Task: estimate the a thermal average over PBEsol's bands (fitted to HSE06's) result for CdSc2S4 (space group Fd-3m).
Answer: electrons' conductivity mass on HSE06's bands 0.326 mₑ

Q: What does a thermal average over PBEsol's bands (fitted to HSE06's, with spin-orbit coupling) give for Ga₂SiTe (space group I4̄2d) (carriers: electrons)?
A: The electrons' conductivity mass on HSE06's bands is 0.426 mₑ.

Q: What does a thermal average over PBEsol's bands (fitted to HSE06's) give for TbHI₂ (space group R3m)?
A: The electrons' conductivity mass on HSE06's bands is 0.793 mₑ.

Q: What does a thermal average over PBEsol's bands (fitted to HSE06's) give for CdZnSe₂ (space group P4̄m2)?
A: The electrons' conductivity mass on HSE06's bands is 0.130 mₑ.

Task: estimate the a thermal average over PBEsol's bands (fitted to HSE06's) result for RbErO2 (space group R-3m).
Answer: electrons' conductivity mass on HSE06's bands 0.563 mₑ

Task: estimate the a thermal average over PBEsol's bands (fitted to HSE06's, with spin-orbit coupling) result for AgGaAl₂As₂Te₂ (space group P4̄m2) (carriers: electrons).
Answer: electrons' conductivity mass on HSE06's bands 0.145 mₑ

Q: What does a thermal average over PBEsol's bands (fitted to HSE06's, with spin-orbit coupling) give for FeSi-type ruthenium monosilicide (space group P2₁3)?
A: The electrons' conductivity mass on HSE06's bands is 2.092 mₑ.

Task: estimate the a thermal average over PBEsol's bands (fitted to HSE06's) result for ZnCN2 (space group I-42d).
Answer: electrons' conductivity mass on HSE06's bands 0.795 mₑ

Q: What does a thermal average over PBEsol's bands (fitted to HSE06's) give for orthorhombic lanthanum scandium oxide?
A: The electrons' conductivity mass on HSE06's bands is 1.376 mₑ.

Q: What does a thermal average over PBEsol's bands (fitted to HSE06's, with spin-orbit coupling) give for ZnSiAsP (space group I2₁2₁2₁)?
A: The electrons' conductivity mass on HSE06's bands is 0.413 mₑ.

Task: estimate the a thermal average over PBEsol's bands (fitted to HSE06's) result for Ba₂Pb₃O₈ (space group C2/m).
Answer: electrons' conductivity mass on HSE06's bands 0.424 mₑ

Task: estimate the a thermal average over PBEsol's bands (fitted to HSE06's, with spin-orbit coupling) result for Sr2SnSe2S2 (space group Ama2).
Answer: electrons' conductivity mass on HSE06's bands 0.426 mₑ and holes' conductivity mass on HSE06's bands 1.953 mₑ

Task: estimate the a thermal average over PBEsol's bands (fitted to HSE06's) result for BaZrN₂ (space group P4/nmm).
Answer: electrons' conductivity mass on HSE06's bands 0.302 mₑ

Q: What does a thermal average over PBEsol's bands (fitted to HSE06's) give for dirubidium peroxide (space group Immm)?
A: The electrons' conductivity mass on HSE06's bands is 0.691 mₑ.

Q: What does a thermal average over PBEsol's bands (fitted to HSE06's) give for GaSnO₃ (space group P3̄1m)?
A: The electrons' conductivity mass on HSE06's bands is 0.275 mₑ.

Task: estimate the a thermal average over PBEsol's bands (fitted to HSE06's) result for GaSiO₃ (space group P3̄1m).
Answer: electrons' conductivity mass on HSE06's bands 0.395 mₑ